Calculated properties

In₂Au₃PdCa₂ [P3m1], +1% biaxial strain in the (0001) plane / PBEsol / electronic DOS in a window of about ±0.2 eV centered on the Fermi energy 0.473 states/eV per atom / strain energy per atom 2.152 meV atom⁻¹ / direction-averaged in-plane stress σip (positive for tension) 1.562 GPa
CuPdPtFe [F-43m] / r2SCAN+rVV10 / electronic DOS in a window of about ±0.2 eV centered on the Fermi energy 0.563 states/eV per atom / mean Fermi velocity ⟨vF⟩ 4.152 10⁵ m/s / spin polarization ratio near the Fermi energy -61.90 % / largest single-site spin moment (m_max) 3.454 μ_B
Sn₂VSe₆ [C2/m], +2% uniaxial strain along [010] / PBEsol+SOC / electronic DOS in a window of about ±0.2 eV centered on the Fermi energy 0.566 states/eV per atom / largest single-site spin moment (m_max) 1.264 μ_B / maximum absolute local orbital moment 0.047 μ_B
B1 TaC / optB88-vdW / electronic DOS in a window of about ±0.2 eV centered on the Fermi energy 0.321 states/eV per atom / mean Fermi velocity ⟨vF⟩ 9.340 10⁵ m/s
Ag₄Si₃ [I4mm] / r2SCAN / electronic DOS in a window of about ±0.2 eV centered on the Fermi energy 0.334 states/eV per atom
Ir₂Nb₃Zr₃ [Pmm2] / r2SCAN+rVV10+SOC / electronic DOS in a window of about ±0.2 eV centered on the Fermi energy 0.797 states/eV per atom
SnInMgSb [P4mm], -1.5% uniaxial strain along [001] / HSE06 (remark: doubtful) / electronic DOS in a window of about ±0.2 eV centered on the Fermi energy 0.418 states/eV per atom / mean Fermi velocity ⟨vF⟩ 9.522 10⁵ m/s
Al₃LaMg₄ [P4/mmm], -3% biaxial strain in the (100) plane, other dimensions held / revTPSS / electronic DOS in a window of about ±0.2 eV centered on the Fermi energy 0.359 states/eV per atom
Pb₅Ge₄Sn [Imm2] / SCAN+rVV10 / electronic DOS in a window of about ±0.2 eV centered on the Fermi energy 0.188 states/eV per atom
W₂Hf₂N₃ [Imm2] / r2SCAN / electronic DOS in a window of about ±0.2 eV centered on the Fermi energy 0.488 states/eV per atom
W₂NbS₂Se₄ [P3m1] / LDA / electronic DOS in a window of about ±0.2 eV centered on the Fermi energy 0.358 states/eV per atom
Fe₂CrTiTa₄ [P4/mmm] / rMS-RPBEl / electronic DOS in a window of about ±0.2 eV centered on the Fermi energy 0.551 states/eV per atom / spin polarization ratio near the Fermi energy 17.89 % / largest single-site spin moment (m_max) 0.970 μ_B
Ga₃InN₃Sb [Cm] / revTPSS / electronic DOS in a window of about ±0.2 eV centered on the Fermi energy 0.170 states/eV per atom
CdIr₂Sc [Fm-3m], on the lattice of ScIr2In / SCAN / electronic DOS in a window of about ±0.2 eV centered on the Fermi energy 0.490 states/eV per atom / mean Fermi velocity ⟨vF⟩ 6.506 10⁵ m/s
PtGe₂SeTe₂ [Imm2] / LDA / electronic DOS in a window of about ±0.2 eV centered on the Fermi energy 0.282 states/eV per atom
ZrSe₃ [P2₁/m], +2.25% shear strain between [010] and [100] / GFN1-xTB (tight binding) (remark: doubtful: it relaxed to a cell whose proportions differ from the given one's by over 8%) / electronic DOS in a window of about ±0.2 eV centered on the Fermi energy 0.058 states/eV per atom / strain energy per atom 0.932 meV atom⁻¹ / shear stress 0.559 GPa
ZnAg₂IrSc₄ [R-3m] / OFR2 / electronic DOS in a window of about ±0.2 eV centered on the Fermi energy 0.665 states/eV per atom
Ag₃Nb [Fm-3m] / WC / electronic DOS in a window of about ±0.2 eV centered on the Fermi energy 0.438 states/eV per atom / mean Fermi velocity ⟨vF⟩ 3.958 10⁵ m/s
AlCo₄Ti₃ [P4/mmm] / SCAN (remark: doubtful) / electronic DOS in a window of about ±0.2 eV centered on the Fermi energy 0.350 states/eV per atom / spin polarization ratio near the Fermi energy 85.91 % / largest single-site spin moment (m_max) 1.205 μ_B
Co₂V₃ [C2/c], on the lattice of Mn3Co2 / r2SCAN / electronic DOS in a window of about ±0.2 eV centered on the Fermi energy 1.054 states/eV per atom
ZnNiRhMn [Pmmm] / r2SCAN / electronic DOS in a window of about ±0.2 eV centered on the Fermi energy 0.359 states/eV per atom / spin polarization ratio near the Fermi energy -11.21 % / largest single-site spin moment (m_max) 3.867 μ_B / mL (most magnetic element) 0.008 μ_B
GaPbNb₄C₂ [P-6m2] / LDA / electronic DOS in a window of about ±0.2 eV centered on the Fermi energy 0.456 states/eV per atom
FeHfCa₂O₆ [Fm-3m] / rMS-RPBEl / electronic DOS in a window of about ±0.2 eV centered on the Fermi energy 0.373 states/eV per atom / spin polarization ratio near the Fermi energy -100 % / largest single-site spin moment (m_max) 1.654 μ_B
Ni₂CoMo [P4/mmm] / r2SCAN / electronic DOS in a window of about ±0.2 eV centered on the Fermi energy 1.368 states/eV per atom / mean Fermi velocity ⟨vF⟩ 2.199 10⁵ m/s